Calculated properties

hexagonal Ti4C2SbSe (P-6m2); r2SCAN; volume-normalized absorption cross section of a small nanosphere in water (400–700 nm) 18 μm²/μm³; volume-normalized absorption cross section of a small nanosphere in water (700–1350 nm) 5.1 μm²/μm³
monoclinic Sr2Mg2Zn (C2/c); r2SCAN; volume-normalized absorption cross section of a small nanosphere in water (400–700 nm) 32 μm²/μm³; volume-normalized absorption cross section of a small nanosphere in water (700–1350 nm) 4.9 μm²/μm³
rhombohedral La2Mg2Zn15 (R-3m); r2SCAN; volume-normalized absorption cross section of a small nanosphere in water (400–700 nm) 11 μm²/μm³; volume-normalized absorption cross section of a small nanosphere in water (700–1350 nm) 3.2 μm²/μm³
tetragonal Ti8PdCu3 (P4/mmm); r2SCAN; volume-normalized absorption cross section of a small nanosphere in water (400–700 nm) 15 μm²/μm³; volume-normalized absorption cross section of a small nanosphere in water (700–1350 nm) 3.9 μm²/μm³
tetragonal YMgRh4In2 (P4/mmm); r2SCAN; volume-normalized absorption cross section of a small nanosphere in water (400–700 nm) 16 μm²/μm³; volume-normalized absorption cross section of a small nanosphere in water (700–1350 nm) 4.8 μm²/μm³
tetragonal Pt7GaGe2Bi2 (I4/mmm); r2SCAN; volume-normalized absorption cross section of a small nanosphere in water (400–700 nm) 13 μm²/μm³; volume-normalized absorption cross section of a small nanosphere in water (700–1350 nm) 4.6 μm²/μm³
orthorhombic Y2Pt8P (Amm2); r2SCAN; volume-normalized absorption cross section of a small nanosphere in water (400–700 nm) 16 μm²/μm³; volume-normalized absorption cross section of a small nanosphere in water (700–1350 nm) 3.8 μm²/μm³
tetragonal ThNi2B2C (I4/mmm); r2SCAN; volume-normalized absorption cross section of a small nanosphere in water (400–700 nm) 18 μm²/μm³; volume-normalized absorption cross section of a small nanosphere in water (700–1350 nm) 8.2 μm²/μm³